{"compound": "Zn₂GeTe₄", "space_group": "I4̄", "method": "r²SCAN", "formation energy [eV per atom]": -0.33}